BeZn3SeTe3 in Cm
functional: r²SCAN
effective mass of electrons: 0.19 m_0

In2GaAl2As5 (indium gallium aluminum arsenide) in C2
functional: optB88-vdW
effective mass of electrons: 0.05 m_0

Ba2CdSb2 (barium cadmium antimonide) in Cmc21
functional: r²SCAN
directionally averaged hole effective mass (harmonic mean): 0.280 m_0

SnGeSeTe in R3m
functional: GGA-PBEsol
lowest Γ-point phonon frequency excluding acoustic modes (imaginary reported as negative): 69.97 1/cm

BaNi3P2 in C2/m, (100) surface, 13.2 Å film
functional: r2SCAN+rVV10
average DOS within approximately ±0.2 eV of the Fermi level: 0.679 states/eV per atom

indium monotelluride in C2/m, neutral point defect Va(Te) (site 2 of 3), indium-rich, 36 atoms/cell
functional: optB88-vdW
remark: doubtful: it includes the strain energy of another functional's geometry
ΔE_f: 1.04 eV

YSc2AlO6 (yttrium scandium aluminum oxide) in R3, neutral point defect Va(Al), 40 atoms/cell
functional: GGA-PBEsol
net μ_spin per cell: 3 Bohr magnetons
largest local magnetic moment (spin contribution): 0.412 Bohr magnetons

AuGaSe2 (gold gallium selenide) in I-42m, (101)-oriented surface, 5.1 Å thick film
functional: HSE
E_vac − E_CBM: 3.75 eV